{"formula": "H3O⁺-assisted hydrolysis of MoO2(OH)–OMoO2OH (a cluster mimicking MoO3) at the Mo–O bond in water", "case": "with 6 extra water molecules treated explicitly, 1 mol L⁻¹ etchant, via hydrolysis", "xc": "r²SCAN-D4/SMD//B3LYP-D4", "remark": "this method missed its lab check; the metal has fewer neighbors than in many solids, so may react far more easily than its film; the metal may hold too few waters; ωB97M-V's barriers on metals are below measured ones; forms with a further bridge, which can be much lower, were left out", "Gibbs free energy of activation ΔG‡ at 25 °C for the greatest climb from the reactants or any previously reached minimum [kJ mol⁻¹]": 34.5, "log₁₀(k_TST/s⁻¹) per bond (25 °C, [etchant] = 1 M)": 6.7}
{"formula": "cubic Co", "sg": "Fm-3m", "case": "kink on the close-packed B-type step (triangular microfacet) on the (111) surface, from the unreconstructed (13 15 7) vicinal surface, kink spacing 8.6 Å, terrace width 7.1 Å", "xc": "LDA on rescaled PBEsol geometries", "remark": "the same calculation in r2SCAN+rVV10 missed its lab check", "E_kink [meV]": 287, "average distance between independent, thermally generated kinks as estimated at 25 °C [nm]": 8600, "average distance between independent, thermally generated kinks as estimated at 200 °C [nm]": 140, "average distance between independent, thermally generated kinks as estimated at 400 °C [nm]": 17}
{"formula": "monoclinic HfO2", "sg": "P2_1/c", "case": "H interstitial complexed with the O vacancy, O site surrounded by 3 Hf atoms averaging 2.08 Å away, m_tot(q = 0) = 1 μB, m_tot(q = -1) = 0 μB, q = -1 not in its ground-state configuration", "xc": "r²SCAN", "remark": "one charge is never the lowest (negative U); one vibration describes it poorly; such values missed their lab check", "Huang–Rhys factor in charge state 0, starting from the geometry of charge state -1": 36, "accepting-mode phonon energy ħΩ for charge state 0, along the 0/-1 configuration coordinate [meV]": 42, "accepting-mode phonon energy ħΩ for charge state -1, along the 0/-1 configuration coordinate [meV]": 37}
{"formula": "gaseous Al(hfac)(Me)2", "case": "from the crystal with space group I41/a, 8 formula units per primitive cell, hypothetical packing copied from the In analogue, an ordered model of a disordered crystal", "xc": "rev-vdW-DF2", "permanent electric dipole moment (μ) [D]": 1.00, "d_avg(Al–O) [Å]": 1.891, "d_avg(Al–C) [Å]": 1.952}